[r2SCAN ΔSCF] diamond-cubic Ge, substitutional Ir atom (Ir_Ge), at the measured lattice, charge -1, atom: Ge with 1 Ir at 2.35 Å and 3 Ge at 2.44 to 2.49 Å, 2.3 Å from the defect (remark: such values missed their lab check; the ground state's spin is unsure; one k-point can split like atoms by about 0.3 eV): Ge 2p core-level binding energy shift from the defect-free crystal = -0.44 eV, Ge 2p initial-state CLS vs. defect-free bulk = -0.42 eV, screening contribution to the Ge 2p binding-energy shift with respect to the pristine crystal = -0.02 eV
[HSE06 ΔSCF] GeO2/Ge(001), Ge atom (bonded to 3 Ge at 2.49 to 2.50 Å; 3.9 Å from the defect's centre; 0.6 Å into the Ge from the interface) at interstitial H (charge -1; 2.6 Å into the amorphous GeO2 from the interface) in a stack (remark: atoms' shifts narrowly missed their lab check; one small model of the interface; atoms move off their sites; the H stays a proton, with its electrons on the stack's own atoms): change in the same atom's Ge 2p binding energy on introducing the defect = -1.73 eV
[PBEsol ΔSCF on r2SCAN geometries] wurtzite GaN, complex formed by a substitutional Ge impurity at the Ga site and a substitutional Cd impurity at the Ga site (Ge_Ga–Cd_Ga), charge 0, atom: Ge with 4 N at 1.83 to 1.90 Å, part of the defect (remark: such values missed their lab check): Ge 2p core-level binding energy shift relative to substitutional Ge on the Ga site in charge state +1 = -0.51 eV
[r2SCAN ΔSCF on HSE06 geometries] HfO2/SiO2 on s-Si0.75Ge0.25(001) (pseudomorphic to Si), Ge atom (bonded to 2 Si at 2.33 to 2.35 Å, 1 Ge at 2.42 Å and 1 Sb at 2.60 Å; bonded to the added Sb; 1.9 Å into the Si0.75Ge0.25 from the Si0.75Ge0.25/SiO2 interface at the channel's lower face) at a Si dangling bond (backed by two Ge and one Si) with Sb in place of the Si (charge 0; 0.2 Å into the Si0.75Ge0.25 from the Si0.75Ge0.25/SiO2 interface at the channel's lower face) in a stack (remark: atoms' shifts narrowly missed their lab check; one small model of the interface; the alloy is an ordered stand-in): Ge 2p core-level shift (CLS) from the mean binding energy inside the Si0.75Ge0.25 in the absence of the defect = -0.10 eV